Within DD-r2SCANH with spin-orbit coupling, TaCsB<sub>2</sub>O<sub>6</sub> in Cm is found to have a minimum direct energy gap less the fundamental gap with the dielectric-dependent hybrid DD-r²SCANH of 0.44 eV.

Within DD-r2SCANH with spin-orbit coupling, caesium iodate in Pmn2<sub>1</sub> is found to have a minimum direct energy gap less the fundamental gap with the dielectric-dependent hybrid DD-r²SCANH of 0.00 eV.

magnesium metagermanate in R32 was studied in DD-r2SCANH with spin-orbit coupling, where its minimum direct energy gap less the fundamental gap with the dielectric-dependent hybrid DD-r²SCANH equals 0.07 eV.

Within DD-r2SCANH with spin-orbit coupling, ordered Zr<sub>0.75</sub>Ti<sub>0.25</sub>O<sub>2</sub> in I-42m is found to have a minimum direct energy gap less the fundamental gap with the dielectric-dependent hybrid DD-r²SCANH of 0.10 eV.

Within DD-r2SCANH with spin-orbit coupling, Li6MoN4 in P42/nmc is found to have a minimum direct energy gap less the fundamental gap with the dielectric-dependent hybrid DD-r²SCANH of 0.05 eV.

RbAgF6 in R-3 was studied in DD-r2SCANH with spin-orbit coupling, where its minimum direct energy gap less the fundamental gap with the dielectric-dependent hybrid DD-r²SCANH equals 0.00 eV.

Within DD-r2SCANH with spin-orbit coupling, Au<sub>3</sub>CsS<sub>2</sub> in P-3m1 is found to have a minimum direct energy gap less the fundamental gap with the dielectric-dependent hybrid DD-r²SCANH of 0.00 eV.

Within DD-r2SCANH, sodium calcium orthosilicate in P2<sub>1</sub>3 is found to have a minimum direct energy gap less the fundamental gap with the dielectric-dependent hybrid DD-r²SCANH of 0.03 eV.